DFT results

compound & symmetry & theory & wavelength at the reflectance minimum [nm] & reflectance at the dip [%] \\
\hline
ScHf$_{3}$N$_{2}$ & P$\bar{3}$m1 & DFT (r2SCAN) & 730 & 36 \\
Hf$_{4}$PtAl & I422 & DFT (r2SCAN) & 450 & 49 \\
BaCu$_{2}$As$_{2}$ & P4/nmm & DFT (r2SCAN) & 580 & 25 \\
Ti4AuGeC2 & P-6m2 & DFT (r2SCAN) & 630 & 46 \\
BaPt$_{3}$Ga$_{5}$ & Cmcm & DFT (r2SCAN) & 400 & 42 \\
YNi$_{2}$Sn$_{2}$ & I4/mmm & DFT (r2SCAN) & 650 & 35 \\
Sc3Ru5Si2 & P4/mbm & DFT (r2SCAN) & 670 & 40 \\
V$_{4}$Sn$_{2}$CN & P$\bar{3}$m1 & DFT (r2SCAN) & 420 & 44 \\
Hf2Ag & I4/mmm & DFT (r2SCAN) & 570 & 46 \\
V$_{2}$Ru$_{3}$In & P4/mmm & DFT (r2SCAN) & 720 & 59 \\
CaY$_{2}$Ag$_{3}$In$_{3}$ & Amm2 & DFT (r2SCAN) & 490 & 48 \\
LaRhSbO & P4/nmm & DFT (r2SCAN) & 460 & 33 \\
Ca2RhPt3As4 & P-4m2 & DFT (r2SCAN) & 420 & 34 \\
Ti$_{5}$RuIr$_{4}$ & P4/mmm & DFT (r2SCAN) & 670 & 42 \\
InNb$_{6}$Te$_{3}$Se$_{5}$ & P$\bar{6}$ & DFT (r2SCAN) & 470 & 42 \\
V$_{4}$Mn$_{3}$Ir & Pmmm & DFT (r2SCAN) & 420 & 49 \\